{"compound": "HgZn2Te3", "space_group": "Cc, #9", "system": "(010) slab", "method": "the study of adsorption in HSE06+D4 (starting from r²SCAN+rVV10's structures)", "ΔE_ads of O (HSE06-D4) [eV]": 1.98, "ΔE_ads of S (HSE06-D4) [eV]": 0.45, "oxygen adsorption energy minus sulfur adsorption energy using HSE06 with the D4 dispersion correction [eV]": 1.528}
{"compound": "In8SbAs7", "space_group": "F-43m, #216", "system": "(110) slab", "method": "the study of adsorption in HSE06+D4 (starting from r²SCAN's structures)", "remark": "on one of two sides that nearly tie", "ΔE_ads of O (HSE06-D4) [eV]": 1.32, "ΔE_ads of S (HSE06-D4) [eV]": 0.05, "oxygen adsorption energy minus sulfur adsorption energy using HSE06 with the D4 dispersion correction [eV]": 1.263}
{"compound": "Cd2ZnTe3", "space_group": "Cc, #9", "system": "(010) slab", "method": "the study of adsorption in HSE06+D4 (starting from r²SCAN+rVV10's structures)", "ΔE_ads of O (HSE06-D4) [eV]": 2.04, "ΔE_ads of S (HSE06-D4) [eV]": 0.54, "oxygen adsorption energy minus sulfur adsorption energy using HSE06 with the D4 dispersion correction [eV]": 1.497}
{"compound": "CuPt-ordered Ga2AsP", "space_group": "R3m, #160", "system": "(11-20) slab", "method": "the study of adsorption in HSE06+D4 (starting from r²SCAN+rVV10's structures)", "ΔE_ads of O (HSE06-D4) [eV]": 0.76, "ΔE_ads of S (HSE06-D4) [eV]": -0.27, "oxygen adsorption energy minus sulfur adsorption energy using HSE06 with the D4 dispersion correction [eV]": 1.03}
{"compound": "CuPt-ordered GaAlAs2", "system": "(11-20) slab", "method": "the study of adsorption in HSE06+D4 (starting from r²SCAN+rVV10's structures)", "ΔE_ads of O (HSE06-D4) [eV]": 0.41, "ΔE_ads of S (HSE06-D4) [eV]": -0.38, "oxygen adsorption energy minus sulfur adsorption energy using HSE06 with the D4 dispersion correction [eV]": 0.784}
{"compound": "Cu2HgSiTe3Se", "space_group": "Cm, #8", "system": "(010) slab", "method": "the study of adsorption in HSE06+D4 (starting from r²SCAN+rVV10's structures)", "ΔE_ads of O (HSE06-D4) [eV]": 0.58, "ΔE_ads of S (HSE06-D4) [eV]": -0.15, "oxygen adsorption energy minus sulfur adsorption energy using HSE06 with the D4 dispersion correction [eV]": 0.729}
{"compound": "Nb2InC MAX phase", "space_group": "P63/mmc", "system": "(0001) surface", "method": "the study of adsorption in HSE06+D4 (starting from r²SCAN's structures)", "ΔE_ads of O (HSE06-D4) [eV]": -2.83}
{"compound": "tetragonal dichromium boride", "system": "(211) slab", "method": "the study of adsorption in HSE06+D4 (starting from r²SCAN's structures)", "ΔE_ads of O (HSE06-D4) [eV]": -1.96, "ΔE_ads of N (HSE06-D4) [eV]": -2.40, "nitrogen adsorption energy minus oxygen adsorption energy using HSE06 with the D4 dispersion correction [eV]": -0.44}
{"compound": "Nb2NiAs", "space_group": "P21/m, #11", "system": "(100) slab", "method": "the study of adsorption in HSE06+D4 (starting from r²SCAN's structures)", "ΔE_ads of O (HSE06-D4) [eV]": -1.83}
{"compound": "InGaAsP", "space_group": "R3m, #160", "system": "(11-20) slab", "method": "the study of adsorption in HSE06+D4 (starting from r²SCAN+rVV10's structures)", "ΔE_ads of O (HSE06-D4) [eV]": 0.53, "ΔE_ads of S (HSE06-D4) [eV]": -0.38, "oxygen adsorption energy minus sulfur adsorption energy using HSE06 with the D4 dispersion correction [eV]": 0.908}
{"compound": "rock-salt vanadium carbide", "space_group": "Fm-3m, #225", "system": "(100) slab", "method": "the study of adsorption in HSE06+D4 (starting from r²SCAN's structures)", "ΔE_ads of O (HSE06-D4) [eV]": 0.58}
{"compound": "Cr3B4", "space_group": "Immm", "system": "(112) surface", "method": "the study of adsorption in HSE06+D4 (starting from r²SCAN's structures)", "ΔE_ads of O (HSE06-D4) [eV]": -1.76, "ΔE_ads of N (HSE06-D4) [eV]": -1.77, "nitrogen adsorption energy minus oxygen adsorption energy using HSE06 with the D4 dispersion correction [eV]": -0.01}